Simulation summary

| Formula | Space group | System | Functional | Remark | Result |
|---|---|---|---|---|---|
| B2 AlRu | - | biaxially strained by +1% in the (110) plane, cell otherwise fixed | PET-MAD-S 1.6 (machine-learned potential) | - | strain energy 3.774 meV/atom; average in-plane stress (tensile positive) 4.452 GPa |
| BaGa | R-3m | -3% uniaxial strain along [11-20] | PET-OMat-S (machine-learned potential) | - | strain energy 5.249 meV/atom; applied uniaxial stress (σ > 0 for tension) -1.411 GPa |
| Ta4AlW5 | P4/mmm | +1% biaxial strain in the (001) plane | EAM (force field) | - | strain energy 3.305 meV/atom; average in-plane stress (tensile positive) 3.155 GPa |
| Zn6SeSTe4 | I222 | -0.8% biaxial strain in the (010) plane | Stillinger-Weber (force field) | doubtful: it relaxed to a cell whose proportions differ from the given one's by over 8% | strain energy 0.906 meV/atom; average in-plane stress (tensile positive) -0.760 GPa |
| paraelectric Al$_2$BaO$_4$ | - | sheared by +3.6% between the [1-100] and [0001] axes | r2SCAN meta-GGA | - | strain energy 1.795 meV/atom; shear stress 1.117 GPa |
| HgPtCl6 | C2/m | -3% uniaxial strain along [001] | r2SCAN+D3(BJ) | - | strain energy 2.146 meV/atom; applied uniaxial stress (σ > 0 for tension) -0.950 GPa |
| Ge$_4$SSe$_4$Sn | R3m, no. 160 | [1-100] axis strained uniaxially by +1.5% | r2SCAN meta-GGA | - | strain energy 0.868 meV/atom; applied uniaxial stress (σ > 0 for tension) 0.764 GPa |
| Cu2CdGeS2Se2 | Fmm2 | -1.2% biaxial strain in the (001) plane | DFT-LDA | - | strain energy 1.642 meV/atom; average in-plane stress (tensile positive) -1.063 GPa |
| Cu$_2$In | Cmcm, no. 63 | biaxial ε$_∥$ = +1%, (001) plane | CHGNet 0.3.0 (machine-learned potential) | - | strain energy 0.641 meV/atom; average in-plane stress (tensile positive) 0.651 GPa |
| BaMn$_2$Sb$_2$ | I4/mmm, no. 139 | [100] axis strained uniaxially by +2% | r2SCAN meta-GGA | not the ground state; doubtful | strain energy 2.156 meV/atom; applied uniaxial stress (σ > 0 for tension) 1.184 GPa |
| Cs$_2$O$_2$S$_2$W | C2/c, no. 15 | biaxially strained by -2.25% in the (001) plane, cell otherwise fixed | PET-OMat-S (machine-learned potential) | - | strain energy 3.304 meV/atom; average in-plane stress (tensile positive) -0.796 GPa |
| K3AlP2 | Ibam | +1.6% biaxial strain in the (001) plane | DFT (PBEsol) | - | strain energy 2.032 meV/atom; average in-plane stress (tensile positive) 0.699 GPa |
| AlAsGa$_4$P$_4$ | Imm2, no. 44 | biaxial ε$_∥$ = -1.6%, (010) plane | BEEF-vdW | - | strain energy 5.949 meV/atom; average in-plane stress (tensile positive) -2.753 GPa |
| GaS | R-3m, no. 166 | [0001] axis strained uniaxially by -1.5% | rev-vdW-DF2 | - | strain energy 0.843 meV/atom; applied uniaxial stress (σ > 0 for tension) -0.628 GPa |
| Hf$_4$S$_6$Se$_4$Ti | P3m1, no. 156 | +1% [1-100] uniaxial strain, lateral dimensions fixed | rVV10 | - | strain energy 0.799 meV/atom; applied uniaxial stress (σ > 0 for tension) 1.199 GPa |
| CdTe$_3$Zn$_2$ | Cc, no. 9 | biaxial ε$_∥$ = -0.75%, (001) plane | DFT (PBEsol) | - | strain energy 0.988 meV/atom; average in-plane stress (tensile positive) -0.713 GPa |
| GaIn$_2$Na$_3$O$_6$ | P-31m, no. 162 | [0001] axis strained uniaxially by -2% | MACE-MPA-0 (machine-learned potential) | - | strain energy 3.163 meV/atom; applied uniaxial stress (σ > 0 for tension) -4.143 GPa |
| Ag2ZnSiS4 | I-4 | +0.8% uniaxial strain along [110] | r2SCAN+D3(BJ)-ATM | - | strain energy 0.250 meV/atom; applied uniaxial stress (σ > 0 for tension) 0.488 GPa |
| delafossite ScCuO2 | R-3m | -2.4% uniaxial strain along [0001] | vdW-DF-cx | - | strain energy 7.165 meV/atom; applied uniaxial stress (σ > 0 for tension) -7.365 GPa |
| LaNi$_2$P$_2$ | I4/mmm, no. 139 | biaxial ε$_∥$ = +1%, (001) plane | PET-MAD-S 1.6 (machine-learned potential) | doubtful: it relaxed to a cell whose proportions differ from the given one's by over 8% | strain energy 1.721 meV/atom; average in-plane stress (tensile positive) 1.698 GPa |
| Ba$_2$BeN$_2$ | I4/mmm, no. 139 | +1.5% [100] uniaxial strain, lateral dimensions fixed | r2SCAN meta-GGA | - | strain energy 1.450 meV/atom; applied uniaxial stress (σ > 0 for tension) 1.498 GPa |
| As$_3$Ga$_6$P$_2$Sb | P-4m2, no. 115 | biaxially strained by +3% in the (001) plane, cell otherwise fixed | r2SCAN meta-GGA | - | strain energy 20.09 meV/atom; average in-plane stress (tensile positive) 4.397 GPa |
| Pd$_2$Ti | I4/mmm, no. 139 | [100] axis strained uniaxially by +1% | PET-OMAD-S (machine-learned potential) | - | strain energy -0.250 meV/atom; applied uniaxial stress (σ > 0 for tension) -0.439 GPa |
| HgSTeZn | I2$_1$2$_1$2$_1$, no. 24 | [001] axis strained uniaxially by +0.75% | DFT-LDA | - | strain energy 0.166 meV/atom; applied uniaxial stress (σ > 0 for tension) 0.278 GPa |
| β-Ga2O3 | C2/m | -4.5% biaxial strain in the (001) plane, other dimensions held | PET-OMAD-S (machine-learned potential) | - | strain energy 52.87 meV/atom; average in-plane stress (tensile positive) -18.86 GPa |
| MgZn4S3Se2 | R3m | +3.6% uniaxial strain along [1-100], other dimensions held | PET-OMat-S (machine-learned potential) | - | strain energy 8.503 meV/atom; applied uniaxial stress (σ > 0 for tension) 3.325 GPa |
| CsCl-type BaTe | - | biaxial ε$_∥$ = -1%, (001) plane | r2SCAN meta-GGA | - | strain energy 2.467 meV/atom; average in-plane stress (tensile positive) -0.959 GPa |
| ordered Si$_{0.5}$Ge$_{0.5}$ | P3m1, no. 156 | biaxial ε$_∥$ = +1.5%, (0001) plane | PET-MAD-S 1.6 (machine-learned potential) | - | strain energy 5.288 meV/atom; average in-plane stress (tensile positive) 2.577 GPa |
| FeGeRuTi | F-43m, no. 216 | +3% [001] uniaxial strain, lateral dimensions fixed | revTPSS | - | strain energy 8.110 meV/atom; applied uniaxial stress (σ > 0 for tension) 11.57 GPa |
| ordered LiSe$_{0.75}$S$_{0.25}$ | P3m1, no. 156 | sheared by +1.8% between the [0001] and [11-20] axes | MACE-MPA-0 (machine-learned potential) | - | strain energy 0.105 meV/atom; shear stress 0.097 GPa |
| kesterite-type Cu$_2$S$_4$SnZn | - | biaxial ε$_∥$ = +2.4%, (001) plane | DFT (PBEsol) | - | strain energy 5.752 meV/atom; average in-plane stress (tensile positive) 1.943 GPa |
| Cl$_6$KLiPd | P312, no. 149 | biaxially strained by -2.4% in the (11-20) plane, cell otherwise fixed | mBEEF | - | strain energy 5.582 meV/atom; average in-plane stress (tensile positive) -1.193 GPa |